When the reaction [C2H5S]* + MoCl5 → Cl* + [C2H5S]MoCl4 at a full inhibitor layer of ethanethiol (bound by EtSH + OH* → C2H5S* + H2O; 4.5 per nm²), less one molecule per cell, on amorphous Al$_{2}$O$_{3}$ with 7.2×10¹⁴ OH/cm² (1.11 nm² cell, gas at 10 Pa) is calculated with transition-state theory on optB88-vdW//r2SCAN+rVV10 (remark: not checked against measurements; from a constrained structure, not a true saddle; one patch of a glass that a learned potential made; the slab has a lower form; with estimated vibrations), the log10 k$_{fwd}$ (k$_{fwd}$ in s⁻¹, adsorbed reactant) at 400 °C is 6.5.
When the reaction O-[C3H9Si]* + AlMe3 → O-AlMe2* + [C3H9Si]Me (AlMe3 = trimethylaluminium) at a full inhibitor layer of (dimethylamino)trimethylsilane (bound by SiMe3(NMe2) + H* → SiC3H9* + C2H7N; 2.8 per nm²), less one molecule per cell, on amorphous SiO$_{2}$ with 4.1×10¹⁴ OH/cm² (1.45 nm² cell, gas at 10 Pa) is calculated with transition-state theory on HSE06-D3(BJ)//r2SCAN+rVV10 (remark: not checked against measurements; one patch of a glass that a learned potential made; the slab has a lower form; with estimated vibrations), the log10 k$_{fwd}$ (k$_{fwd}$ in s⁻¹, adsorbed reactant) at 250 °C is -8.7.
We ran transition-state theory on rev-vdW-DF2//r2SCAN+rVV10 on the reaction O-H* + Hf(MeCp)2Me(OMe) → O-Hf(MeCp)2Me* + MeOH (Hf(MeCp)2Me(OMe) = methoxo(methyl)bis(methylcyclopentadienyl)hafnium) on β-Si3N4(0001) with 6.0 OH and 6.0 NH per nm² (1.50 nm² cell, gas at 10 Pa) (remark: this method missed its lab check on sticking probabilities; the slab has a lower form) and found that its log10 k$_{fwd}$ (k$_{fwd}$ in s⁻¹, adsorbed reactant) at 250 °C is 3.2.
When the reaction MoO2Cl* + H2 → MoHOCl(OH)* on amorphous HfO2 with 6.7 OH per nm², carrying the product of O-H* + MoO2Cl2 → O-MoO2Cl* + HCl (1.19 nm² cell, gas at 10 Pa) is calculated with transition-state theory on optB88-vdW//r2SCAN+rVV10 (remark: not checked against measurements; a lower path may exist; one patch of a glass that a learned potential made; with estimated vibrations), the log10 k$_{fwd}$ (k$_{fwd}$ in s⁻¹, adsorbed reactant) at 250 °C is -4.1.